DFT results

When ordered Cd0.25Mg0.125Hg0.375Zn0.25S (C2, no. 5) is calculated with PET-OMAD-S (machine-learned potential), the shear modulus (Hill average) is 19.91 GPa, the Young's modulus (Hill average) is 54.01 GPa, the highest zone-centre vibration of the computed cell is 345.8 cm⁻¹, the energy of mixing from CdHg2ZnS4 and CdMg2ZnS4 in the C2 structure is -0.090 meV/atom, the Poisson's ratio (Hill average) is 0.356 and the longitudinal speed of sound in a polycrystal is 4.003 km/s.

When Ba2MnO3 (C2/c, no. 15) is calculated with rigid-ion Morse (force field) (remark: not the ground state), the shear modulus (Hill average) is 27.28 GPa, the Young's modulus (Hill average) is 71.07 GPa and the Poisson's ratio (Hill average) is 0.303.

We ran PET-OMat-S+D3(BJ) (machine-learned potential) on Ga2GeTe (I-42d, no. 122) and found that its shear modulus (Hill average) is 27.41 GPa, its Young's modulus (Hill average) is 69.37 GPa, its elastic constant C11 is 73.52 GPa, its elastic constant C12 is 38.06 GPa, its elastic constant C13 is 36.41 GPa and its elastic constant C33 is 74.40 GPa.

When CsNaMg2Bi2 (P4mm) is calculated with DFT (PBEsol), the shear modulus (Hill average) is 7.92 GPa, the Young's modulus (Hill average) is 20.53 GPa, the elastic constant C11 is 46.71 GPa, the elastic constant C12 is 4.08 GPa, the elastic constant C13 is 9.65 GPa and the elastic constant C33 is 19.81 GPa.

We ran MACE-MPA-0+D3(BJ) (machine-learned potential) on AlC3In2N3Si3 (P31m, no. 157) and found that its shear modulus (Hill average) is 96.44 GPa, its Young's modulus (Hill average) is 245.6 GPa, its highest zone-centre vibration of the computed cell is 750.3 cm⁻¹, its energy of mixing from AlSiCN and InSiCN in the P3m1 structure is -6.010 meV/atom, its Poisson's ratio (Hill average) is 0.273 and its Vickers hardness (empirical estimate) is 14.56 GPa.

We ran PET-OMat-S (machine-learned potential) on Hf3InTi12 (Imm2, no. 44) and found that its shear modulus (Hill average) is 31.17 GPa, its Young's modulus (Hill average) is 84.51 GPa, its highest zone-centre vibration of the computed cell is 231.1 cm⁻¹, its energy of mixing from Ti3In and Ti3Hf in the P63/mmc structure is 25.23 meV/atom, its Poisson's ratio (Hill average) is 0.356 and its longitudinal speed of sound in a polycrystal is 4.515 km/s.

We ran EAM (force field) on Pd4PtZr (F-43m, no. 216) and found that its shear modulus (Hill average) is 46.65 GPa, its Young's modulus (Hill average) is 129.9 GPa, its elastic constant C11 is 250.3 GPa, its elastic constant C12 is 176.0 GPa, its elastic constant C44 is 54.30 GPa and its highest zone-centre vibration of the computed cell is 312.6 cm⁻¹.

When CdPbP2 (I-42d) is calculated with DFT (PBEsol), the shear modulus (Hill average) is 25.56 GPa, the Young's modulus (Hill average) is 66.85 GPa, the elastic constant C11 is 78.81 GPa, the elastic constant C12 is 47.82 GPa, the elastic constant C13 is 47.22 GPa and the elastic constant C33 is 79.83 GPa.

We ran MACE-MPA-0 (machine-learned potential) on S4Sc2Sr (Cmcm, no. 63) and found that its shear modulus (Hill average) is 35.64 GPa, its Young's modulus (Hill average) is 90.85 GPa, its highest zone-centre vibration of the computed cell is 353.5 cm⁻¹, its Poisson's ratio (Hill average) is 0.275, its longitudinal speed of sound in a polycrystal is 5.883 km/s and its transverse speed of sound in a polycrystal is 3.280 km/s.

When Br6GeRbSb (P312, no. 149) is calculated with DFT (PBEsol), the shear modulus (Hill average) is 3.91 GPa, the Young's modulus (Hill average) is 10.51 GPa, the elastic constant C11 is 22.71 GPa, the elastic constant C12 is 14.08 GPa and the elastic constant C13 is 8.84 GPa.

We ran MACE-MPA-0 (machine-learned potential) on ordered Na2AgI2.5Cl0.5 (C2/m, no. 12) and found that its shear modulus (Hill average) is 5.56 GPa, its Young's modulus (Hill average) is 15.11 GPa, its highest zone-centre vibration of the computed cell is 160.9 cm⁻¹, its Poisson's ratio (Hill average) is 0.360, its longitudinal speed of sound in a polycrystal is 2.444 km/s and its transverse speed of sound in a polycrystal is 1.143 km/s.

We ran DFT (PBEsol) on Ag2Pd5Sc (I4/mmm, no. 139) and found that its shear modulus (Hill average) is 59.47 GPa, its Young's modulus (Hill average) is 158.9 GPa, its elastic constant C11 is 211.6 GPa, its elastic constant C12 is 125.7 GPa, its elastic constant C13 is 143.1 GPa and its elastic constant C33 is 205.9 GPa.

We ran PET-OMat-S (machine-learned potential) on CoRhRu6Sc8 (Cmmm, no. 65) and found that its shear modulus (Hill average) is 48.45 GPa, its Young's modulus (Hill average) is 129.7 GPa, its highest zone-centre vibration of the computed cell is 298.0 cm⁻¹, its energy of mixing from Sc4Ru3Co and Sc4Ru3Rh in the I4/mmm structure is 0.372 meV/atom, its Poisson's ratio (Hill average) is 0.338 and its longitudinal speed of sound in a polycrystal is 5.276 km/s.

We ran PET-OMAD-S (machine-learned potential) on AgAlRuTi (I-4m2, no. 119) and found that its shear modulus (Hill average) is 46.02 GPa, its Young's modulus (Hill average) is 126.0 GPa, its elastic constant C11 is 207.3 GPa, its elastic constant C12 is 175.2 GPa, its elastic constant C13 is 106.9 GPa and its elastic constant C33 is 252.2 GPa.

When LiAgSb2O4 (Pm) is calculated with DFT (PBEsol), the shear modulus (Hill average) is 15.37 GPa, the Young's modulus (Hill average) is 39.96 GPa, the highest zone-centre vibration of the computed cell is 648.7 cm⁻¹, the Poisson's ratio (Hill average) is 0.300, the longitudinal speed of sound in a polycrystal is 3.047 km/s and the transverse speed of sound in a polycrystal is 1.627 km/s.

When Al3Rh2Ti (P4/mmm, no. 123) is calculated with PET-OMAD-S (machine-learned potential), the shear modulus (Hill average) is 85.80 GPa, the Young's modulus (Hill average) is 216.5 GPa, the elastic constant C11 is 266.2 GPa, the elastic constant C12 is 91.49 GPa, the elastic constant C13 is 112.3 GPa and the elastic constant C33 is 203.2 GPa.